First-principles data

When BaSrTh2N4 [P-6m2] is calculated with r2SCAN+rVV10, the net magnetization is 0.00 μB/atom.
We ran r2SCAN on Ta₂Hf [P3̄m1, No. 164] and found that its average volume per atom is 19.3 Å^3/atom.